DFT results

r2SCAN+rVV10 run on rhombohedral Ag2PbMnCl6 [R-3, no. 148] finished: largest local magnetic moment (spin contribution) = 4.582 μB
r2SCAN run on hexagonal Cu3Sn [P63/mmc, no. 194], (11-20) surface plane, 13.7 Å thick film finished: surface formation energy = 1.1 J m-2
PBEsol run on Sc2Ni6Si, (100)-oriented slab, thickness ≈ 8 Å, indices referred to the ordered cell, Pt substituted for the outermost Ni finished: calculated energy gap = 0.0 eV
LDA run on tetragonal Ca3Ag2Zn [P4/mmm, no. 123], (101) surface plane, 6.9 Å thick film (remark: doubtful) finished: average DOS within approximately ±0.2 eV of the Fermi level = 0.534 states/eV per atom
r2SCAN run on triclinic Pd8Al7Ir [P1, no. 1], pair in the middle configuration finished: closest separation of the Ir atom pair = 4.351 angstrom
r2SCAN run on rhombohedral Sc3Rh4Cu [R-3m, no. 166], (10-10) surface plane, 6.4 Å thick film finished: surface formation energy = 2.0 J m-2
r2SCAN+rVV10 run on triclinic CuBiO2 [P-1, no. 2], nickel incorporated on the copper sublattice (site 2 of 2), 1 of 6 replaced finished: substitution energy E_sub = 0.5 eV
HSE06 run on monoclinic RuInO4 [P2/c, no. 13], (001) surface plane, 10.4 Å thick film (remark: not the ground state) finished: ionization potential = 6.7 eV
PET-OMat-S (machine-learned potential) run on orthorhombic TiMo [Pmmn, no. 59], (100) surface plane, 4.4 Å thick film finished: surface formation energy = 2.0 J m-2
HSE06 run on Pt4Ni3Al2 [C2/m], neutral Al-on-Ni antisite (next to 3 Al, 3 Ni and 6 Pt), 36-atom cell finished: average DOS within approximately ±0.4 eV of the Fermi level = 0.514 states/eV per atom
PET-MAD-S 1.6 (machine-learned potential) run on triclinic SrP4 [P-1, no. 2], calcium incorporated on the strontium sublattice, 1 of 6 replaced finished: substitution energy E_sub = 0.1 eV
HSE06 run on cubic IrRh7 [Fm-3m, no. 225] finished: average DOS within approximately ±0.4 eV of the Fermi level = 0.913 states/eV per atom